DFT results

| crystal | symmetry | system | theory | remark | result |
|---|---|---|---|---|---|
| Ti2PdCu2Zn2 | R-3m | (10-11) surface, 3.6 Å film | r2SCAN meta-GGA | - | net magnetization 0.37 Bohr magnetons per atom |
| orthorhombic Mg2PdO4 | Imma | Be_Mg center (6-fold site), 1 out of 16 | r2SCAN meta-GGA | - | lattice parameter a 5.886 Å; b-axis length 6.019 Å; c-axis length 8.485 Å; mean distance between the dopant and its 6 nearest neighbours 1.903 Å; volume change per atom -1.492 % |
| ZnGeO3 | Pnma | Sn substituting for Zn, 1 in 8 | r²SCAN+D3(BJ) | - | substitution energy E_sub 3.17 eV |
| cubic FeCo7 | Fm-3m | Ru_Fe center, 1 out of 4 | PBEsol+DMFT | - | largest lasting magnetic moment of any d shell in the paramagnetic regime 1.815 μ_B; instantaneous d-shell moment (maximum over sites) 2.379 μ_B |
| cubic Cr3Ge | Pm-3n | Ga_Cr center, 1 out of 24 | SG4 | - | DOS within ~0.4 eV of E_F 0.796 states/eV per atom |
| trigonal HfTi2SiC4 | P3m1 | - | r2SCAN meta-GGA | - | theoretical band gap 0.92 eV |
| ZrAg2 | I4/mmm | - | r²SCAN+SOC | - | atomic volume 18.8 Å^3/atom |
| rhombohedral Mg2HfSnO6 | R3 | Zr_Hf center, 1 out of 4 | DFT (PBEsol) | - | substitution energy E_sub 0.21 eV |
| monoclinic Hf8C4N3 | C2/m | Ti_Hf center (next to 4 C and 1 N), 1 out of 16 | PBEsol+DMFT | - | largest lasting magnetic moment of any d shell in the paramagnetic regime 0.071 μ_B; instantaneous d-shell moment (maximum over sites) 1.514 μ_B |
| orthorhombic barium metavanadate | C222 | P_O center (site 1 of 5), 1 out of 18 | vdW-DF2 | - | substitution energy E_sub 5.70 eV |
| tetragonal Ti2MoCu | P4/mmm | (110) slab, 6.7 Å thick | DFT (PBEsol) | - | surface energy σ 2.26 J/m2 |
| monoclinic MnCo4In3 | C2/m | - | DFT (PBEsol) | - | DOS within ~0.4 eV of E_F 0.872 states/eV per atom; spin polarization P close to the Fermi level 0.77 %; largest local magnetic moment (spin contribution) 3.191 μ_B |
| In3GaAs4 | Pmm2 | - | optB88-vdW | - | theoretical ε(lowest unoccupied) − ε(highest occupied) 0.035 eV |
| Ti2Ru4PtAl3 | Cm | Zn substituting for Al (next to 3 Al, 8 Ru and 3 Ti), 1 in 9 | rev-vdW-DF2 | doubtful: it includes the strain energy of another functional's geometry | substitution energy E_sub 1.63 eV |
| hexagonal Sc2Co3Si | P63/mmc | In_Si center, 1 out of 6 | DFT-LDA | doubtful: it includes the strain energy of another functional's geometry | substitution energy E_sub 2.38 eV |
| ZrSnO4 | Pmma | - | HSE06 hybrid DFT | - | atomic volume 12.4 Å^3/atom |
| BaMgGa | P4/nmm | Sn substituting for Ga, 1 in 8 | HSE06 hybrid DFT | doubtful: it includes the strain energy of another functional's geometry | substitution energy E_sub -0.88 eV |
| Co3NiAl3 | R3m | Ru substituting for Co (site 1 of 3), 16.7% Ru | DFT (PBEsol) | - | lattice parameter a 2.667 Å; c-axis length 42.08 Å; mean distance between the dopant and its 12 nearest neighbours 2.628 Å; volume change per atom 2.907 % |
| ZrSn2Se6 | - | P substituting for Se in a sheet, 1 in 24 | r2SCAN meta-GGA | - | substitution energy E_sub 2.13 eV |
| Pt3PdNi4 | P4mm | (110) surface, 9.5 Å film | DFT (PBEsol) | - | average nearest-neighbor distance 2.501 Å; film thickness (nucleus to nucleus) 7.696 Å; closest atom–atom distance 2.322 Å |
| orthorhombic Ti3Ir2NiInAl2 | Amm2 | (010) slab, 18.7 Å thick | HSE12s | - | theoretical band gap 0.00 eV |
| hexagonal SrHg3 | P63/mmc | Na_Sr center, 1 out of 6 | HSE06 hybrid DFT | - | DOS within ~0.4 eV of E_F 0.401 states/eV per atom |
| hexagonal Sc2HfZn6 | P6/mmm | (10-10) slab, 12.9 Å thick | r2SCAN meta-GGA | - | E_vac − E_F 4.29 eV |
| InCrS3 | - | Cr_In (q = 0) center in a sheet, supercell size: 20 atoms, reference: pure elements | DFT-LDA | doubtful: it includes the strain energy of another functional's geometry | defect formation energy 0.06 eV |